NbScSi (I4/mmm), neutral Sc on the Nb site (ScNb), 30 atoms/cell; GGA-PBEsol; electronic density of states near the Fermi level (within about 0.4 eV): 0.859 states/eV per atom
Ta3Cr (P4/mmm); r²SCAN; bulk modulus B: 210 GPa
ZrNbRh6 (P63/mmc), neutral Zr vacancy, 48-atom cell; HSE; electronic density of states near the Fermi level (within about 0.4 eV): 0.646 states/eV per atom
Cu2MoTi5 (I4/mmm), neutral Ti on the Mo site (TiMo), 32 atoms/cell; r²SCAN; maximum host-atom displacement: 0.197 Å
BaCaZn (I4mm); r²SCAN+SOC; electronic density of states near the Fermi level (within about 0.2 eV): 0.980 states/eV per atom; Fermi velocity averaged over the Fermi surface: 3.568 10⁵ m/s
In3La3RhSn2 (P31m), neutral vacant Sn site (VSn), relative to the pure elements, supercell of 27 atoms; GAM (remark: doubtful: it includes the strain energy of another functional's geometry); E_form: 1.5 eV
Mg3IrCu2 (P-3m1), (10-10) surface, 11.4 Å film; GGA-PBEsol; work function: 3.8 eV
CHf2N3Ta2 (P-3m1), substitutional Mo on the Ta site (MoTa), 1/8 substitution; PBEsol+DMFT; largest screened d-shell local moment in the paramagnetic phase: 0.075 Bohr magnetons; maximum equal-time d-shell moment: 1.677 Bohr magnetons
ZnIn8 (I4/mmm), (100) surface, 9.9 Å film; GGA-PBEsol (remark: doubtful); electronic density of states near the Fermi level (within about 0.2 eV): 0.477 states/eV per atom
AsFrNa2S4(100) surface (I-42m), slab thickness = 14.4 Å; HSE; nearest-neighbor distance averaged over all atoms: 2.495 Å; slab thickness between the outermost nuclei: 13.36 Å; shortest nearest-neighbor distance: 2.146 Å
C2NiPu(010) surface (Amm2), slab thickness = 9.0 Å; rVV10; magnetic moment: 1.3 μB per atom
Al2In2NP3 (Pmm2), neutral N on the P site (NP) (site 1 of 2), relative to the pure elements, supercell of 32 atoms; GGA-PBEsol; E_form: 0.0 eV